DFT results

According to HSE06-D3(BJ)//r2SCAN+rVV10, the reaction O-H* + SiMe2(OMe)2 → O-SiMe2(OMe)* + MeOH (first ligand exchange) on hydroxylated α-cristobalite SiO2(101) (single silanols, 4.9 OH/nm²) (computational cell spanning 1.63 nm^2) has a calculated thin-slab band gap including surface states before the reaction of 7.75 eV, a highest occupied level of the slab relative to the vacuum level before the reaction of -9.20 eV, a vacuum-referenced LUMO level of the slab prior to the reaction of -1.44 eV, a calculated HOMO–LUMO gap of the thin slab at the TS (including surface states) of 6.60 eV, a calculated band gap of the thin slab after the reaction step (surface states included, any gas-phase product removed) of 6.98 eV and a top of the slab's occupied states referenced to vacuum after the step once any gaseous product has left of -8.00 eV.